GeS2 (P4_2/nmc) by DD-RSH-CAM → computed max. energy gap near EF 2.794 eV, computed highest occupied to lowest unoccupied eigenvalue gap 2.794 eV; vs experiment: GeS2 (phase not stated): band gap 3.4 eV
SrCa2TeO6 (R-3) by DFT-r2SCAN → computed max. energy gap near EF 4.117 eV, computed highest occupied to lowest unoccupied eigenvalue gap 4.117 eV
La2Y3LuO9 (P3m1) by r²SCAN+D3(BJ)-ATM → computed max. energy gap near EF 4.435 eV, computed highest occupied to lowest unoccupied eigenvalue gap 4.435 eV
RbGeSbBr6 (P312), neutral Li interstitial, 27 atoms per supercell by MS1 (remark: doubtful: the cell's symmetry or starting geometry may have kept it from a lower structure) → computed max. energy gap near EF 2.106 eV, computed highest occupied to lowest unoccupied eigenvalue gap 0.611 eV